Q: What does r²SCAN+rVV10 give for an unsupported (101) nanosheet comprising 6 cationic layers of t-Hf<sub>0.5</sub>Zr<sub>0.5</sub>O<sub>2</sub> (P42/nmc) (indexed on a 3.6 × 3.6 × 5.2 Å cell, Hf and Zr in alternate planes, bare, doped with 2 Dy for Hf and 1 O vacancy per 45 Å² cell, dopants in the middle layers) (remark: not checked against measurements; the doped film is only metastable; includes a rearrangement of a face)?
A: The ΔE<sub>sol</sub> per Dy, C-type Dy<sub>2</sub>O<sub>3</sub> → m-HfO<sub>2</sub> is -0.214 eV per Dy and the magnitude of the dopant-induced change in the vacuum potential step across the slab is 0.46 eV.

Task: estimate the r2SCAN result for Ir solute in hexagonal Pd<sub>2</sub>Si (palladium silicide) (P-62m, #189) (rich limits set by the pure elements or spontaneous vacancies, ignoring other compounds) (remark: not checked against measurements; this route is in doubt).
Answer: activation energy for interstitial diffusion at equilibrium under Pd-rich conditions, referenced to the most stable site 2.63 eV and activation energy for interstitial diffusion at equilibrium under Si-rich conditions, referenced to the most stable site 3.67 eV

Q: What does r2SCAN give for an O atom (bonded to 3 Ga; 3.36 Å from the defect) at an O vacancy holding one H (charge +1; as H on metal; the missing O was bonded to 3 Ga; nearest metals Ga at 1.7 Å, Ga at 1.8 Å, Ga at 2.6 Å, Ga at 3.3 Å and Ga at 3.4 Å) in amorphous Ga-Zn oxide (Ga:Zn = 5:1) (remark: such values missed their lab check; a learned potential made the glass; includes a lasting rearrangement of the glass)?
A: The NQCC C_Q for ¹⁷O is 6.56 MHz and the asymmetry η<sub>Q</sub> of the quadrupole coupling tensor is 0.25.

Task: estimate the r²SCAN molecular dynamics result for one impact of a neutral 25 eV Ar atom on β-Si<sub>3</sub>N<sub>4</sub>(0001) with 6.0 NH<sub>2</sub> and 6.0 NH per nm² after 4.0 NH<sub>2</sub> per nm² were exchanged for Cl (incident along the normal, aimed at a point 0.1 Å from the highest Si atom, on a line that passes 0.53 Å from H 0.8 Å above the top and 0.93 Å from N at the top, slab at 0 K, depths below the host's highest atom, negative above it) (remark: one trajectory, not a mean).
Answer: projectile depth in the 1.2 fs snapshot -3.73 Å, projectile depth in the 7.1 fs snapshot -3.08 Å, projectile depth in the 13 fs snapshot -2.43 Å, projectile depth in the 18.9 fs snapshot -1.81 Å, projectile depth in the 24.8 fs snapshot -1.28 Å and projectile depth in the 26.3 fs snapshot -1.16 Å

Q: What does ωB97M-V//ωB97X-D3(BJ) give for the vapor-phase conversion of GeCl<sub>4</sub> and Ga(CH<sub>3</sub>)<sub>3</sub> into GeCl<sub>3</sub>CH<sub>3</sub> and Ga(CH<sub>3</sub>)<sub>2</sub>Cl by exchange of ligands (remark: not checked against measurements)?
A: The ΔH of reaction at 298 K is -100.7 kJ/mol, the free enthalpy of reaction Δ<sub>r</sub>G at 100 °C and 1 bar is -105.9 kJ/mol, the free enthalpy of reaction Δ<sub>r</sub>G at 200 °C and 1 bar is -107.6 kJ/mol, the free enthalpy of reaction Δ<sub>r</sub>G at 300 °C and 1 bar is -109.3 kJ/mol and the free enthalpy of reaction Δ<sub>r</sub>G at 400 °C and 1 bar is -111.0 kJ/mol.

Q: What does rev-vdW-DF2 give for Al(C<sub>2</sub>H<sub>5</sub>)<sub>3</sub>(ads) → Al(C<sub>2</sub>H<sub>5</sub>)<sub>2</sub>(ads) + C<sub>2</sub>H<sub>5</sub>(ads) on RuAl(100) (Al termination, Cl precoverage 5.6 nm⁻²) (1.07 nm² cell) (remark: this method missed its lab check on clean surfaces' barriers; the search may have missed a lower arrangement of the layer)?
A: The activation energy from the adsorbed reactant is 0.30 eV.

Q: What does r2SCAN give for Ag on Zr's site in monoclinic ZrO2 (P21/c) (net spin 0 μB at charge +1 and 1 μB at charge 0) (remark: the same atoms are lower as another defect; the spin is unsure; one charge is never the lowest (negative U); such values missed their lab check)?
A: The structural relaxation energy of the q = 0 state from the atomic positions of the q = +1 state is 1.62 eV.

Q: What does PBEsol give for a (100) superlattice of rutile TiO2 and HfO2 (7 and 1 cation planes in turn, stress-free, space group P2, the ideal rutile cell's axes) (remark: the same calculation in r2SCAN+rVV10 missed its lab check; the rutile cell can't hold a distortion that may lower it; functionals disagree on whether it's polar; the cell is polar, so this may be a frozen ferroelectric's response; undoped rutile TiO2 comes out much too soft)?
A: The polar soft-mode frequency ω<sub>SM</sub> along a is 146 cm⁻¹, the soft-mode wavenumber along b is 129 cm⁻¹, the c-axis soft-mode frequency is 86 cm⁻¹, the fractional soft-mode contribution to ε<sub>ion</sub> along a is 0.56, the soft-mode share of the b-axis lattice permittivity is 0.11 and the soft-mode fraction of the ionic dielectric constant along c is 0.15.

Task: estimate the PBEsol result for the band of the Mo-O stretch of O bonded to Mo and Sn (one mode per cell) at the reacting site after the step MoO2Cl2 → MoO2Cl* + Cl* on bare rutile-type SnO<sub>2</sub>(110) (1.3 nm² cell) (remark: the product may have lower forms).
Answer: mean internuclear distance r of the bonds taking part in the stretch 1.789 Å

Q: What does optB88-vdW//rev-vdW-DF2 give for the SiH<sub>2</sub>Cl<sub>2</sub>* → SiHCl<sub>2</sub>* + H* step on a CoSi(100) slab with Co/Si termination and 1.3 iPr-amd per nm² already adsorbed (1.56 nm² cell, iPr-amd: N,N'-diisopropylacetamidinate) (remark: the same calculation in rev-vdW-DF2 missed its lab check on clean surfaces' barriers; the clean surface's value is doubtful; the clean surface's cell may differ in width)?
A: The ΔE<sub>TS</sub> relative to the clean surface (gas-phase reference for both) is -0.22 eV.

Q: What does r²SCAN+rVV10 give for the band of the symmetric stretch of H bonded to Mo and Si (mixed with the antisymmetric stretch of H bonded to Mo and Si; one mode per cell) at the reacting site after the step SiH2Cl* → SiH2* + Cl* (earlier: SiH2Cl2 dissociates at its bond to Cl) on clean Mo(110) (1.1 nm² cell) (remark: not checked against measurements; the product may have lower forms)?
A: The out-of-plane IR intensity per cell is 8.3 km/mol.

Q: What does LAK on r²SCAN geometries give for an O vacancy holding one H (charge 0; as H on metal; the missing O was bonded to 2 In and 2 Ga; nearest metals Ga at 1.7 Å, Ga at 2.3 Å, In at 2.4 Å, In at 2.6 Å and Ga at 3.6 Å) in amorphous InGaO_x (In/Ga = 1/2) (remark: not checked against measurements; a learned potential made the glass; it may ionize in a larger cell; this form is never the stable one in HSE06)?
A: The rms EPR linewidth ΔB<sub>rms</sub> (whole pattern, In, Ga and H hyperfine structure) is 130.1 mT, the overall ESR hyperfine broadening from In, Ga and H nuclei (standard deviation σ, single dominant nucleus excluded) is 20.0 mT and the unpaired-spin participation ratio relative to the cell size (about 180 atoms) is 0.029.